Calculated properties

Compound & Symmetry & System & Functional & ω at 50% κ$_{ph}$ accumulation [cm⁻¹] & ω at 90% κ$_{ph}$ accumulation [cm⁻¹] \\
\hline
half-Heusler TiPtGe & F-43m & at 600 K & r2SCAN & 56 & 123 \\
trigonal Ba$_2$H$_2$Se & P$\bar{3}$m1, no. 164 & at T = 300 K & r2SCAN+rVV10 & 50 & 88 \\
tetragonal InPS$_4$ & I$\bar{4}$, no. 82 & at T = 300 K & r2SCAN & 41 & 64 \\
triclinic YO$_2$ & P$\bar{1}$, no. 2 & at T = 300 K & r2SCAN & 68 & 187 \\
SrAl2S4 & Fddd & at 600 K & r2SCAN & 41 & 189 \\
AgCoIrF6 & P-31c & at 300 K & r2SCAN+U & 40 & 136 \\
monoclinic CrV$_2$S$_6$ & P2/c, no. 13 & at T = 300 K & r2SCAN+rVV10 & 44 & 99 \\
rhombohedral Hf$_2$Ru$_3$Sb$_2$ & R3m, no. 160 & at T = 600 K & r2SCAN & 72 & 161 \\